r2SCAN+rVV10 predicts that Si3B4O12 (P1) has a mean atomic volume of 12.2 A^3/atom.